DFT results

## CuAu-I ordered InGaAs2 in P-4m2, As vacancy
r2SCAN+rVV10 with HSE06 band edges results
(+1/0) thermodynamic transition level above the valence band edge: 0.70 eV
(+1/0) thermodynamic transition level below the conduction band edge: 0.00 eV